Calculated properties

PBE0-D3(BJ)/SMD//B3LYP-D4 run on aqueous oxidation of the Si-Si bond of SiF-Si across the dimer of a nine-atom cage cut from Si(100) and capped with H (a cluster model of silicon) by peracetic acid, 3 further explicit waters, etchant at 1 mol/L, multistep oxidation (remark: this method missed its lab check) finished: ΔG of the reactant complex vs. separated reactants (25 °C) = 24.1 kJ mol⁻¹, Gibbs free energy difference ΔG at 25 °C of transition state 1 (Si-O formation accompanied by H transfer) with respect to the sum of the isolated reactants = 66.6 kJ mol⁻¹, G(adduct intermediate) − G(separated reactants) at 25 °C = 65.5 kJ mol⁻¹, G(TS2) − G(separated reactants) at 25 °C (TS2: Si–O formation, Si–Si and O–O cleavage, 2 H transfers) = 65.3 kJ mol⁻¹, product-complex free energy at 25 °C, referenced to the free reactants = -466.5 kJ mol⁻¹
LC-ωPBE-D3(BJ)/SMD//B3LYP-D4 run on breaking of the Hf-O bond by aqueous F⁻ in hafnium silicate modeled as the cluster Hf(OH)3-OSi(OH)3, 3 further explicit waters, etchant at 1 mol/L, a path on which the metal first binds the new group (remark: this method missed its lab check; includes the metal's uptake of water; the metal may hold too few waters; forms with a further bridge, which can be much lower, were left out) finished: ΔG of the reactant complex vs. separated reactants (25 °C) = -15.2 kJ mol⁻¹, ΔG‡(TS1) vs. separated reactants (Hf–F formation, 25 °C) = 10.6 kJ mol⁻¹, Gibbs energy change at 25 °C from the separated reactants to the first intermediate (bond uncleaved, metal bearing a new group other than water) = -62.6 kJ mol⁻¹, Gibbs free energy of TS2 (2 H transfers) relative to the separated reactants at 25 °C = -32.8 kJ mol⁻¹, second-intermediate free energy referenced to the free reactants (bond not yet broken, entering group other than water bonded to the metal, 25 °C) = -38.0 kJ mol⁻¹, G_rel of the 3rd TS (Hf-O bond-breaking step, T = 25 °C, zero at isolated reactants) = -12.3 kJ mol⁻¹